{"formula": "KNaSr2Cl6", "sg": "R3", "case": "-0.8% biaxial strain in the (10-10) plane", "xc": "HSE06", "lattice constant c [Å]": 19.59, "density [g/cm³]": 2.380, "mean distance to the nearest neighbour [Å]": 2.885, "shortest distance from Cl to its first shell of neighbours [Å]": 2.857, "longest distance from Cl to its first shell of neighbours [Å]": 3.245, "strain normal to the (10-10) plane [%]": 0.838}
{"formula": "AgAlGeS4", "sg": "I-4, no. 82", "xc": "GGA-PBEsol", "remark": "doubtful: it relaxed to a cell whose proportions differ from the given one's by over 8%", "calculated band gap [eV]": 2.07}